LAK on r2SCAN geometries gives an In atom (bonded to 5 O at 2.04 to 2.27 Å) in non-crystalline InGaZnO4 formed by cooling at 270 kelvin per picosecond (sample 8, generated by quenching, no defect introduced) (remark: such values missed their lab check, which had only other elements; a learned potential made the glass) a ¹¹⁵In quadrupolar coupling constant C_Q of -273 MHz.